According to r²SCAN, Al-site Cl at the [001] symmetric tilt Σ5 (310) boundary in the L1₂ intermetallic Al3Sc (Al-site substitution, d = 0.2 Å from the GB plane, GB area per solute 1.06 nm²) (remark: not checked against measurements) has a segregation energy from a substitutional site in bulk Al3Sc (negative if bound) of -2.08 eV.